HSE06 run on trigonal SrZn₂F₆ (P-31m, trigonal), (11-20) slab, 2 F termination above F, from the bulk band edges finished: ionization energy = 9.70 eV
HSE06 run on tetragonal LaYZn₂As₂O₂ (P4mm, tetragonal), substitutional Zr on the La site finished: transition level above valence band (+1/0) = 1.37 eV, transition level below conduction band (+1/0) = 0.20 eV
r2SCAN with HSE06 band edges run on Sm2Ti2O5S2 (I4/mmm), Zr on Sm's site, in the growth that favours it most finished: formation energy with Fermi level at valence band top (charge +1) = -1.33 eV, formation energy with Fermi level at valence band top (charge 0) = 0.63 eV
r2SCAN run on hexagonal La₂O₃, complex formed by substitutional Y on the La site and substitutional Ge on the La site (remark: Ge_La–Y_La(-1) has rearranged away from the named sites; the host may rearrange around Ge_La–Y_La(-1)) finished: transition level above valence band (+1/-1) = 2.67 eV
r2SCAN with HSE06 band edges run on orthorhombic Cu₂CdSiTe₂S₂ (Fmm2, orthorhombic), substitutional N on the Te site, at the defect's most favorable μ limit finished: formation energy with Fermi level in mid gap = 2.49 eV
r2SCAN run on tetragonal Cr₂As (P4/nmm, tetragonal), neutral vacant Cr site, under Cr-rich growth conditions, 2a site at x = 0.75, y = 0.25, z = 0 finished: defect formation energy = 0.21 eV
r2SCAN with HSE06 band edges run on double perovskite La₂MgGeO₆, H interstitial, at the defect's most favorable μ limit finished: formation energy with Fermi level in mid gap = 1.82 eV
r2SCAN+rVV10 with HSE06 band edges run on monoclinic BiIn₃Te₆ (P2₁/m, monoclinic), In on the Bi site (remark: further charges may be stable) finished: transition level above valence band (-1/-2) = 0.01 eV, transition level below conduction band (-1/-2) = 0.23 eV